Q: What does PW91 give for SrCaHfTaO6 in I-4 (remark: doubtful: it includes the strain energy of another functional's geometry)?
A: The formation energy is -3.09 eV/atom.

Task: estimate the GGA-PBEsol result for Au3InSb in P2/m (-1.5% uniaxial strain along [001]).
Answer: volume 21.5 Å³/atom

Task: estimate the PET-OMAD-S (machine-learned potential) result for MoW₂Si₆ in C222 ((001) plane strained biaxially by +1%, remaining dimensions unchanged).
Answer: energy relative to the unstrained cell 3.885 meV/atom and mean in-plane stress, positive in tension 4.565 GPa

Task: estimate the r²SCAN result for orthorhombic dicalcium stannide (shear strain of +0.75% between the [010] and [100] directions).
Answer: theoretical band gap 0.26 eV
When unstrained Ca2Sn (PbCl2 type, Pnma) is measured, the band gap is 0.9 eV.

Task: estimate the GGA-PBE result for ordered Zr₀.₅Hf₀.₅Cu in Pmma.
Answer: density 9.478 g/cm³, mean distance to the nearest neighbour 2.651 Å, lattice constant a 4.138 Å, lattice constant b 3.219 Å, lattice constant c 10.44 Å and mean distance from the Hf site to its 13 nearest neighbours 3.017 Å

Q: What does SevenNet-0 (machine-learned potential) give for ordered Sn₀.₇₅Si₀.₂₅O₂ in R-3?
A: The bulk modulus is 216 GPa.

Task: estimate the SevenNet-l3i5 (machine-learned potential) result for AgMo3 in Cmmm.
Answer: bulk modulus 195 GPa

Task: estimate the GGA-PBEsol result for ordered Cd₀.₅Mg₀.₅S₀.₅Se₀.₅ in P3m1 (+0.75% (0001) biaxial strain).
Answer: volume 25.5 Å³/atom

Q: What does GFN1-xTB (tight binding) give for hexagonal-diamond germanium in P6₃/mmc?
A: The lowest optical phonon at the zone centre (negative if imaginary) is 48.95 cm⁻¹.

Task: estimate the SevenNet-l3i5 (machine-learned potential) result for Eu2SeTe in R-3m.
Answer: formation energy -1.84 eV/atom

Q: What does PET-OMat-S (machine-learned potential) give for Sb₃O₇F in Cmmm (-1% (010) biaxial strain)?
A: The volume is 12.2 Å³/atom.

Q: What does r²SCAN give for In₇P₄As₂Sb in Cm?
A: The electron effective mass is 0.04 m_e.